formula  symmetry  case  theory  remark  surface energy γ [J/m2]
ZrSiSe(100) slab  P4/nmm  7.2 Å film  SCAN  doubtful: it includes the strain energy of another functional's geometry  1.58
MgRuN2  R3m  (11-20) surface, 9.8 Å film  PBE  -  0.46